orthorhombic YCo2SiC in Cmcm, No. 63 was studied in r²SCAN (remark: metallic, and in good metals electrons carry most of the heat), where its ratio of bulk to shear moduli (K/G) equals 1.76, its longitudinal wave velocity equals 7.04 km/s, its shear-wave speed cs equals 4.01 km/s, its average sound velocity equals 4.45 km/s, its T_Debye equals 566 K and its amorphous limit of the lattice thermal conductivity equals 1.5 W/mK.
Within r²SCAN, SrHfZr2N4 in R3m (remark: metallic, and in good metals electrons carry most of the heat) is found to have a ratio of bulk to shear moduli (K/G) of 1.45, a longitudinal wave velocity of 7.06 km/s, a shear-wave speed cs of 4.23 km/s, an average sound velocity of 4.68 km/s, a T_Debye of 592 K and an amorphous limit of the lattice thermal conductivity of 1.6 W/mK.
tetragonal Ti-Pd-Au compound Ti3Pd3Au2 in P4/mmm, No. 123 was studied in r²SCAN (remark: metallic, and in good metals electrons carry most of the heat), where its ratio of bulk to shear moduli (K/G) equals 3.81, its longitudinal wave velocity equals 4.57 km/s, its shear-wave speed cs equals 2.01 km/s, its average sound velocity equals 2.27 km/s, its T_Debye equals 269 K and its amorphous limit of the lattice thermal conductivity equals 0.75 W/mK.
Within r²SCAN, monoclinic KB5O7(OH)2 in P2_1/c, No. 14 is found to have a ratio of bulk to shear moduli (K/G) of 2.21, a longitudinal wave velocity of 5.26 km/s, a shear-wave speed cs of 2.79 km/s, an average sound velocity of 3.12 km/s, a T_Debye of 419 K and an amorphous limit of the lattice thermal conductivity of 1.2 W/mK.